Calculated properties

## KCeSiS4 (P21), phosphorus at the sulfur position (site 2 of 4), P doping level: 12.5%
PBEsol+D3(BJ) results
net magnetic moment of the simulation cell (spin only): 1 μ_B
maximum atom-resolved spin moment: 0.544 μ_B

## Ca3ZnO4 (Pmn21), F substituting for O (site 3 of 3), 1 in 16
vdW-DF3-opt1 results
calculated width of the largest electronic gap close to E_F: 2.143 eV
calculated E_gap (HOMO-LUMO): 0.000 eV

## AuSn5Sb4 (I4/mmm)
optB88-vdW results
DOS near E_F (about ±0.2 eV): 0.544 states/eV per atom

## BaSrSeTe (R3m), (11-20) surface, 7.0 Å thick
PET-OMAD-S (machine-learned potential) results
γ_surf: 0.62 J/m^2

## potassium bismuth telluride (KBiTe2) (R-3m), (10-10) surface, 6.5 Å thick
PBEsol results
remark: doubtful: the k-mesh, or the interpolation on it, may be too coarse
work function: 3.47 eV

## In2CrTeO8 (Cmmm), (010) surface, 6.9 Å film
r2SCAN results
γ_surf: 0.60 J/m^2

## Sc3HfCu2 intermetallic (P4mm)
r2SCAN results
DOS near E_F (about ±0.2 eV): 0.986 states/eV per atom
electron spin polarization in an energy window around E_F: 20.03 %
arithmetic mean of the Voigt and Reuss shear moduli: 42.59 GPa
polycrystalline Young's modulus (Hill): 109.3 GPa
C11: 143.4 GPa
C12: 46.93 GPa

## Co4PdSe8 (I-4m2), neutral Co vacancy, 26-atom cell
r²SCAN+rVV10 results
DOS near E_F (about ±0.4 eV): 0.521 states/eV per atom